Computed values

Formula & Symmetry & Case & Functional & Result \\
\hline
(11-20)-oriented trigonal BeCdZnTe3 surface & P3m1, trigonal & 6.4 Å thick layer & HSE06 & VBM depth below vacuum 5.83 eV \\
tetragonal Zr2PtSi2 & P4/mbm, tetragonal & Ir_Pt defect, 1 of 6 replaced & PET-OMat-S (machine-learned potential) & ΔE_sub -0.05 eV \\
(111)-oriented AuCu3-type YTl3 surface & - & 8.1 Å thick layer & r²SCAN & surface energy per unit area 0.62 J/m² \\
orthorhombic Cu5AgZnO8 & Immm, orthorhombic & - & PBEsol & density of states N(E) averaged over approximately EF ± 0.4 eV 0.475 states/eV per atom \\